Calculated properties

r2SCAN+rVV10, averaged at 300 K predicts that LiBeBO$_{3}$ (P$\bar{1}$) has an average effective mass of holes of 5.32 m₀. r2SCAN+rVV10, averaged at 300 K gives perovskite lanthanum lutetium oxide an average effective mass of holes of 1.97 m₀. r2SCAN, averaged at 300 K, over all directions predicts that RbScO2 (P63/mmc) has an average effective mass of holes of 3.14 m₀. r2SCAN+rVV10, averaged at 300 K predicts that Mg$_{3}$TeO$_{6}$ (magnesium orthotellurate) (R$\bar{3}$) has an average effective mass of holes of 6.41 m₀. r2SCAN, without spin-orbit coupling, averaged at 300 K, over all directions predicts that LiGe$_{2}$N$_{3}$ (Cmc2$_{1}$) has an average effective mass of holes of 2.28 m₀. r2SCAN+rVV10, without spin-orbit coupling, averaged at 300 K, over all directions gives Cs$_{2}$MgFe(CN)$_{6}$ (cesium magnesium hexacyanoferrate(II)) (Fm$\bar{3}$m) an average effective mass of holes of 3.11 m₀. r2SCAN+rVV10, averaged at 300 K predicts that hexagonal InGaO$_{3}$ (P6$_{3}$/mmc) has an average effective mass of holes of 2.60 m₀. r2SCAN+rVV10, averaged at 300 K gives MgS (magnesium sulfide) (F$\bar{4}$3m) an average effective mass of holes of 1.55 m₀. r2SCAN+rVV10, without spin-orbit coupling, averaged at 300 K, over all directions predicts that Na$_{2}$CN$_{2}$ (disodium cyanamide) (C2/m) has an average effective mass of holes of 3.47 m₀. r2SCAN, without spin-orbit coupling, averaged at 300 K, over all directions gives ZnBe$_{2}$Te$_{3}$ (Cc) an average effective mass of holes of 0.47 m₀. r2SCAN, averaged at 300 K, over all directions gives TiNF (titanium nitride fluoride) (Pmmn) an average effective mass of holes of 0.37 m₀. r2SCAN+rVV10, averaged at 300 K gives ZnHfF6 (R-3) an average effective mass of holes of 3.36 m₀. a calculation of effective masses (r2SCAN on HSE06's structure, without spin-orbit coupling) predicts that Ga$_{2}$GeS (I$\bar{4}$2d) has an average effective mass of holes of 0.76 m₀, a m$_{h}$* along the lightest direction of 0.68 m₀, a hole effective mass in the heaviest direction of 0.81 m₀, a hole density-of-states effective mass of 1.66 m₀, a vertical energy spacing from the valence band edge to the next band below of 0.11 eV and a minimum splitting between the top two valence bands near the VBM of 0.02 eV. r2SCAN+rVV10, without spin-orbit coupling, averaged at 300 K, over all directions predicts that Sc$_{4}$O$_{4}$S$_{3}$ (Amm2) has an average effective mass of holes of 0.71 m₀. r2SCAN+rVV10, averaged at 300 K predicts that delafossite copper tantalum nitride has an average effective mass of holes of 0.40 m₀. As measured, ZnS (phase not stated) has a hole mass of 0.58 m_e. r2SCAN+rVV10, averaged at 300 K predicts that 8H-ZnS (P63mc) has an average effective mass of holes of 1.10 m₀.